First-principles data

* InN [P63mc], wurtzite structure, in tension along [2-1-10], other stresses relaxed: r2SCAN d(In–N) of the most stretched bond at tensile strain ε = 12.5% 2.229 Å, d(In–N) of the most stretched bond at tensile strain ε = 15% 2.247 Å, d(In–N) of the most stretched bond at tensile strain ε = 17.5% 2.264 Å, d(In–N) of the most stretched bond at tensile strain ε = 18.7% 2.267 Å, d(In–N) of the most stretched bond at tensile strain ε = 20% 2.271 Å
* amorphous gallium zinc oxide with an atomic Ga:Zn ratio of 1:2, Ga atom (bonded to 4 O at 1.81 to 1.97 Å), quenched structure 3, no defects: HSE06 on r2SCAN geometries (remark: such values missed their lab check; a learned potential made the glass) NQCC C_Q for Ga-71 26.4 MHz
* reaction Al(N(CH3)2)2(CH3O)* → Al(N(CH3)2)2* + CH3O* on Al-terminated D023-ZrAl3(110): rev-vdW-DF2 (remark: this method puts whole depositions too far uphill) reaction energy E_rxn, non-interacting separate adsorbates 0.12 eV
* Ruddlesden-Popper Sr5Ti4O13 with 2 Ca for Sr in 2 formula units, lowest arrangement found, stress-free, space group Cc: r2SCAN+rVV10 (remark: not checked against measurements) fraction of O character at the top of the valence band 0.98, CBM Ti fraction 0.95